DFT results

At the transition-state theory on HSE06-D3(BJ)//r2SCAN+rVV10 level, the reaction C2H3O2* + H2 → AcOH + H* at a full inhibitor layer of acetic acid (bound by AcOH + OH* → C2H3O2* + H2O; 4.5 per nm²) on m-ZrO2(-111) hydroxylated with 4.5 bridging OH nm⁻² (1.33 nm² surface unit cell, gas-phase pressure of 10 Pa) (remark: r2SCAN+rVV10 missed its lab check on layers' densities and losses; an unconfirmed saddle; with estimated vibrations) shows an activation energy for reaction out of the adsorbed state from the Arrhenius equation at 250 °C of 1.02 eV, a base-10 logarithm of the unimolecular rate constant from the adsorbed state in s⁻¹ at 250 °C of 3.1 and a lg of the reactive collision probability at the surface at 250 °C of -18.2.